Calculated properties

rev-vdW-DF2 predicts that an ordered monolayer of the carboxylic acid C12H24O3 (R-COOH → RCOO* + H*, R = 11-hydroxyundecyl, H* on a surface anion) on clean AlN(10-10) surface (2.59 molecules per nm², 2 per cell) (remark: this kind of calculation missed its lab check; such changes were mostly too negative) has a ΔΦ (vacuum level shift, no band bending) of -1.30 eV.
transition-state theory on r2SCAN+rVV10 predicts that the reaction Ga(C2H5)3(g) → Ga(C2H5)2* + C2H5* (dissociative adsorption; Ga(C2H5)2 goes to the N atom and C2H5 to the In atom) at two bonded surface atoms (bare In and bare N) on InN(11-20) surface without adsorbates (1.40 nm² cell) (remark: this method missed its lab check on barriers) has a log10(k/s⁻¹) from the adsorbed state at 400 °C of 10.6, a log10(k/s⁻¹) from the adsorbed state at 550 °C of 11.0 and a log10(k/s⁻¹) from the adsorbed state at 700 °C of 11.3.
HSE predicts that the Mn_Ga–Ca_Ga complex in α-GaN (net spin 3 μB at charge 0 and 4 μB at charge -1) (remark: from an extrapolated curve; such barriers missed their lab check, and real ones can be far lower) has a hole capture barrier E_b (classical, CCD, initial charge state q = -1) of 0.26 eV.
rev-vdW-DF2 predicts that the reaction MoCl5* + Zn* → MoCl4* + ZnCl* on Mo(110) precovered with 14.3 Zn per nm² (1.12 nm² cell) (remark: this method missed its lab check on clean surfaces' barriers; close to its periodic image, so may depend on the cell's size; the path may rise further; only an estimate, as no saddle converged) has an activation energy relative to the separately adsorbed reactants of 0.17 eV.
r2SCAN on r2SCAN+rVV10 geometries predicts that a surface O atom (bonded to 3 Ga; 0.1 Å above the adsorbate-free surface's top heavy atom) beside reacted TaCl5 (split into Cl4Ta (on Ga and O) and Cl (on Ga)) on clean β-Ga2O3(010) slab (coverage 0.73 per nm²) (remark: the surface is metastable, as it has a lower form; other products may be lower) has an O Bader charge (ground state) of -1.25 e and a final-state Bader charge of O, including the core-hole charge of -0.77 e.
RPBE-D3(0) on r2SCAN+rVV10 geometries predicts that one S atom on free-standing graphene with a four-atom hole (one C and its three neighbours) (remark: barely checked against measurements) has an E_b (most stable site, vs. free atom, positive when bound) of 4.14 eV and a deepest-site energy referenced to an adatom on the defect-free sheet of -3.53 eV.
HSE gives the N_O substitutional defect near the SiO2/GaN interface, polar-face model (1.3 Å into the amorphous SiO2 from interface 1, the Ga face, (0001), of GaN against SiO2, at a site bonded to 1 Ga + 1 Si) (remark: one site in one model; includes a wider rearrangement of the stack; not converged with the cell's size; this method missed its lab check) a (+3/0) charge transition level above the VBM of GaN of 1.12 eV, a trap level (+3/0) below E_C of GaN of 2.09 eV, a thermodynamic transition level ε(+3/0) relative to the valence band maximum of amorphous SiO2 of 2.16 eV and a (+3/0) charge transition level below the CBM of amorphous SiO2 of 5.31 eV.
r2SCAN+rVV10 gives the reaction AlCl3(g) → AlCl2* + Cl* (dissociative adsorption) at the two atoms of one dimer (bare Si and bare Si) on 3C-SiC(001)-2×1, otherwise covered with H (1.52 nm² cell) (remark: the saddle covers only a later part of the step) a ZPE correction to the activation barrier, measured from the start of the path of 0.00 eV and a ΔE_ZPE of the TS with respect to the separated reactants of 0.05 eV.
r2SCAN+rVV10 predicts that the band of the umbrella of CH3 bonded to Si (3 modes per cell) at the reacting site before the step SiMe3* → SiMe2* + Me* (earlier: SiMe3(NMe2) dissociates at its bond to NMe2) on bare Al(111) (1.1 nm² cell) (remark: such values missed their lab check in r2SCAN+rVV10) has a harmonic band position averaged over modes with intensities as weights of 1250 1/cm and a harmonic frequency with H replaced by D of 981 1/cm.
HSE06 at r2SCAN's lattice gives the N_O–C_O complex in HfZrO4 (space group No. 7) (polar orthorhombic phase, Hf and Zr in alternate (001) planes, charge -1, at a 4-fold site of O and a 3-fold site of O, C1 symmetry, local vibrational mode: the only one, mainly a stretch of N-C) (remark: its lab check passed, but had no case like this) a harmonic vibrational frequency of 874 1/cm.
r2SCAN+rVV10 gives the band of the symmetric Si-O stretch of O bonded to C and Si (mixed with the skeletal bend at CH bonded to two C; the lower in wavenumber of 2 such; one mode per cell) at the reacting site after the step Si-H* + SiPh(OMe)3 → Si-SiPh(OMe)2* + MeOH on H/Si(100)-(2×1) at 1 ML coverage (one H on each dimerized Si) (1.2 nm² cell) (remark: not checked against measurements; the product may have lower forms) an infrared intensity per cell for polarization perpendicular to the surface of 11 km/mol.
r2SCAN+rVV10 predicts that silicon dangling bond with two Si neighbors and one O neighbor, near the interface between Si(001) and HfO2 (0.4 Å into the Si from interface 1, the upper (001) face of Si against HfO2, total charge 0, reaction: Si• + H2O → Si-OH + H) (remark: one path at one site in one model; the released atom ends up bonded, not free; HSE06 and r2SCAN have different tops; not checked against measurements) has a forward activation energy of 1.30 eV and a reverse barrier of 1.62 eV.
r2SCAN+rVV10 gives the reaction Si-CH3 + HBr → Si-Br + CH4 of one molecule with one Si-CH3 bond in organosilicate glass (SiCOH) with one methyl group to three Si (modelled as Si30C10O55H30) (at one 1.83 Å bond picked as typical, with the attacked Si bonded to 3 O and 1 C, and the leaving C to 3 H and 1 Si at angles of 109°, 111° and 112° to the bond) (remark: the glass is a bond-switching model) a computed band gap E_g at Γ of the pristine host (no molecule present) of 6.16 eV, a computed Γ–Γ gap of the periodic cell at the reactant-complex geometry of 5.76 eV, a computed electronic gap of the cell at k = 0 in the transition state (TS) of 4.15 eV and a computed Γ-point band gap of the product supercell of 6.03 eV.
r2SCAN+rVV10 predicts that the band of the antisymmetric Si-C stretch of CH3 bonded to Si (mixed with the rock of CH3 bonded to Si; skeletal bend at Si bonded to two C, Cl and N; one mode per cell) at the reacting site after the step N-H* + SiMe3Cl → N-SiMe2Cl* + CH4 on (0001)-oriented β-Si3N4 with 6.0 NH2 and 6.0 NH surface species per nm² (1.5 nm² cell) (remark: not checked against measurements; the product may have lower forms) has an infrared intensity per cell for polarization perpendicular to the surface of 1.7 km/mol.
rev-vdW-DF2 predicts that the band of the skeletal bend at N bonded to two C and Mo (mixed with the skeletal bend at Mo bonded to three N and O; torsion of CH3 bonded to N; one mode per cell) at the reacting site after the step O-H* + Mo(NMe2)4 → O-Mo(NMe2)3* + HNMe2 on α-cristobalite SiO2(101) with a single-silanol density of 4.9 nm⁻² (1.6 nm² cell) (remark: not checked against measurements; the product may have lower forms; less sure, as it couples to atoms that were held) has an infrared intensity per cell for polarization perpendicular to the surface of 4.4 km/mol.
HSE06 ΔSCF on r2SCAN+rVV10 geometries gives an N atom (in C6H18N3O3Ti; bonded to 2 C and Ti; one of 3 alike) of the adsorbed product of the step O-Ti(NMe2)3* + O3 → O-Ti(NMe2)2(NMeCH2-OOOH)* (earlier: Ti(NMe2)4 binds at O-H and loses NMe2 as HNMe2) on (001)-oriented anatase TiO2 after surface hydroxylation (4.7 × 10¹⁴ terminal OH groups/cm²) (coverage 0.78 per nm²) (remark: its lab check passed, but had no case like this; the real surface's full reconstruction is left out; the product may have lower forms) a N 1s core-level binding energy (CLBE, from the surface's pre-adsorption vacuum level, aligned to one measured peak) of 403.35 eV.
r2SCAN+rVV10 predicts that a single fluorine atom on the (0001) face of rhenium (remark: this method missed its lab check on barriers; a lower route may have been missed) has a lowest-barrier direction's hop activation energy of 0.312 eV.
G0W0@ωB97X-D3(BJ)//ωB97X-D3(BJ) predicts that gaseous HfCp(NH2)3 (name: triamido(cyclopentadienyl)hafnium) (remark: not checked against measurements) has a binding energy of occupied level 7 counted down from the HOMO, degenerate levels counted once of 13.2 eV, a binding energy of occupied level 8 counted down from the HOMO, degenerate levels counted once of 13.8 eV, a binding energy of occupied level 9 counted down from the HOMO, degenerate levels counted once of 13.8 eV, a binding energy of occupied level 10 counted down from the HOMO, degenerate levels counted once of 15.4 eV, a binding energy of occupied level 11 counted down from the HOMO, degenerate levels counted once of 17.6 eV and a binding energy of occupied level 12 counted down from the HOMO, degenerate levels counted once of 18.1 eV.
HSE predicts that Be on Ga's site in luzonite Ga3AlAs4 (space group P-43m) (an ordered alloy) (remark: not checked against measurements) has a highest stable charge q of 0.00 e and a lowest value of q among the stable charge states of -1 e.
r²SCAN gives an O atom (bonded to 1 In, 1 Ga and 2 Zn; 2.70 Å from the defect) at an O vacancy holding one H (charge +1; as H on metal; the missing O was bonded to 3 In and 1 Zn; nearest metals In at 2.0 Å, Zn at 2.3 Å, In at 2.4 Å, In at 2.5 Å and Zn at 2.8 Å) in amorphous mixed oxide of indium, gallium and zinc in the atomic proportions 2:1:3 (remark: such values missed their lab check; a learned potential made the glass) a ¹⁷O quadrupole coupling C_Q (eQV_zz/h) of 1.96 MHz and a quadrupole asymmetry parameter η of 0.88.
r²SCAN gives Th diffusion along the coincidence interface of Ir(111) with bcc Ta(110) (matched at 6:5 surface cells, rotated by 19.5°, Ta strained by 0.8% and -1.3%) (remark: this method missed its lab check; an idealized interface; may depend on the cell's width) a migration barrier of the Th_Ir–V_Ir complex in the [-101] direction of 2.38 eV and a migration barrier of the Th_Ir–V_Ir complex in the [1-21] direction of 2.38 eV.
r2SCAN on HSE06 geometries predicts that interstitial C in diamond-cubic Ge (space group Fd-3m) (at the measured lattice, charge +1, spin 1/2, about C2v symmetry, nucleus: Ge with 4 Ge at 2.43 to 2.45 Å, 5.54 Å from the atom with the most spin, mean of 4 alike) has a ∫(ρ↑ − ρ↓) dV over the atom's Voronoi cell of 0.011 electrons.
transition-state theory on HSE06-D3(BJ) on r2SCAN+rVV10 geometries gives one H atom on free-standing monolayer h-BN with a 21.8° tilt boundary of pentagons and heptagons, with B-B bonds (the relaxed defect's two sides differ, and one is called the upper) (remark: not checked against measurements; the atom probably desorbs more easily than it passes; rough, by a factor of ten or more; no tunnelling) a log10 of the rate of crossing the barrier through the sheet in s⁻¹, from where it lands from above, 25 °C of -16.8 and a log10 of the rate of crossing the barrier through the sheet in s⁻¹, from where it lands from above, 400 °C of -0.1.
HSE06 on r2SCAN geometries gives rutile GeO2 (P42/mnm) with Ti on 6.25% of the Ge sites (2.2×10²¹ cm⁻³) (periodic array of neutral dopants, at the undoped r2SCAN lattice, no spin-orbit coupling) (remark: not checked against measurements) a host-core-aligned shift of the valence band maximum (VBM) with doping of 0.003 eV, a spectral weight retained by the valence band edge of 100 %, a titanium character of the valence band edge of 0.1 %, a CBM energy of the doped crystal relative to the pristine CBM, after alignment at the host cores of 0.261 eV, an unfolded spectral weight of the conduction band minimum of 65 % and a Ti share of the CB edge of 23 %.